Computed values

At the r2SCAN level, Pb₂SnSiCGe₃ (Amm2) shows a mean nearest-neighbour (NN) separation for lead of 2.347 Å. According to HSE06@PBE, Al₄PAs₂Sb (Pm) has a theoretical widest gap in the density of states around E_F of 1.356 eV and a theoretical HOMO-LUMO energy gap ΔE_HL of 1.356 eV. At the PBEsol level, Zr₂SrBaO₆ (I-42m) shows a unit-cell parameter a of 5.824 Å, a c-axis lattice parameter of 8.385 Å, a theoretical density of 5.879 g/cc, a mean distance to the closest neighbouring atom of 2.214 Å and a mean nearest-neighbour (NN) distance of zirconium for a coordination number of 6 of 2.095 Å. According to HSEsol, the AlInAsSb (11-20) surface (R3m) (8.7 Å thick) has an electron affinity χ of 3.9 eV. At the r2SCAN level, the (100) surface of WTiO4 (I-4m2) (3.9 Å film) shows a vacuum work function of 4.1 eV. At the PBE level, a neutral Ti vacancy in TiNbCo4 (F-43m) (24-atom cell, from the pure elements) (remark: doubtful: it includes the strain energy of another functional's geometry) shows a ΔE_f of 2.4 eV. According to r2SCAN, ordered Cs₀.₇₅K₀.₂₅Br (Im-3m) (remark: doubtful: it includes the strain energy of another functional's geometry) has a heat of formation of -2.1 eV/atom. According to vdW-DF-cx, Al₃N₂As (P3m1) has a density of states within about 0.2 eV of the Fermi energy of 0.190 states/eV per atom. At the B3LYP level, the (001) surface of alpha-cristobalite-like CO2 (P41212) (12.7 Å film) shows a theoretical min. direct gap of 8.074 eV. According to HSE06, the ordered Ga₀.₈Al₀.₂Sb (100) surface (Imm2) (8.7 Å thick) has an electron affinity χ of 3.7 eV. At the HSE06@PBE level, the (0001) surface of ilmenite-type MgSnO3 (R-3) (14.1 Å film) shows a theoretical min. direct gap of 4.674 eV. At the revTPSS level, an aluminum dopant on a silicon site (Al_Si) (site 1 of 2) in ordered Ge₀.₂₅Si₀.₇₅O₂ (C2) (on 1 of 6 sublattice sites) shows a total spin magnetic moment of the cell of 1 μB and a largest atomic spin magnetic moment of 0.153 μB. At the HSE06@PBE level, SiCO₄ (C222₁) shows a theoretical min. direct gap of 8.576 eV. According to PBEsol, BaSrCd2As4O14 (P1) has a theoretical density of 5.178 g/cc, a mean distance to the closest neighbouring atom of 1.834 Å, a unit-cell parameter a of 5.829 Å, a lattice constant b of 7.229 Å, a c-axis lattice parameter of 7.627 Å and a mean nearest-neighbour (NN) distance of barium for a coordination number of 9 of 2.824 Å. According to GFN1-xTB (tight binding), a tungsten dopant on a molybdenum site (W_Mo) in MoNbSe₄ (P-6m2) (on 1 of 4 sublattice sites) (remark: doubtful: it relaxed to a cell whose proportions differ from the given one's by over 8%) has a density of states within about 0.4 eV of the Fermi energy of 0.550 states/eV per atom. At the rVV10 level, a nanosheet of LiSbO₂ (P4mm) (2 monolayers) (remark: doubtful) shows an electron affinity χ of 3.5 eV.